Simulation summary

SnSiO4 (#149), P312-ordered, unlike-pair fraction 88% | rSCAN (remark: doubtful: it includes the strain energy of another functional's geometry) | heat of formation: -2.23 eV/atom